First-principles data

| Crystal | Symmetry | System | Method | Remark | Result |
|---|---|---|---|---|---|
| cubic Bi₂K | Fd3̄m | - | revPBE | doubtful | average DOS within approximately ±0.2 eV of the Fermi level 0.622 states/eV per atom |
| hcp magnesium metal | P6₃/mmc | +1% biaxial strain parallel to (0001) | RPBE | - | average DOS within approximately ±0.2 eV of the Fermi level 0.411 states/eV per atom; mean magnitude of the group velocity on the Fermi surface 9.878 10⁵ m/s |
| tetragonal AuCuAg | I4mm | under an applied pressure of 16 GPa | DFT (LDA) | - | average DOS within approximately ±0.2 eV of the Fermi level 0.252 states/eV per atom; mean magnitude of the group velocity on the Fermi surface 11.12 10⁵ m/s |
| Ba2TaRuO6 | P4/mmm | - | rSCAN | - | average DOS within approximately ±0.2 eV of the Fermi level 0.205 states/eV per atom; spin polarization P close to the Fermi level -78.12 %; maximum site-projected spin moment 0.806 μ_B |
| orthorhombic SnIn₃Cu₂Au₂ | Pmm2 | +1% biaxial strain parallel to (001) | optB88-vdW | - | average DOS within approximately ±0.2 eV of the Fermi level 0.341 states/eV per atom |
| rhombohedral CuMo | R3̄m | - | r2SCAN+rVV10 | - | average DOS within approximately ±0.2 eV of the Fermi level 0.685 states/eV per atom; mean magnitude of the group velocity on the Fermi surface 6.100 10⁵ m/s |
| monoclinic ordered Hf₀.₅Zr₀.₅N | C2/m | [010] axis strained uniaxially by -2.4% | DFT (LDA) | - | average DOS within approximately ±0.2 eV of the Fermi level 0.300 states/eV per atom |
| rock-salt TiN | Fm-3m | -2% biaxial strain in the (110) plane | RPBE | - | average DOS within approximately ±0.2 eV of the Fermi level 0.424 states/eV per atom; mean magnitude of the group velocity on the Fermi surface 6.957 10⁵ m/s; E_strained − E_unstrained 13.90 meV atom⁻¹; mean in-plane stress (negative in compression) -11.77 GPa |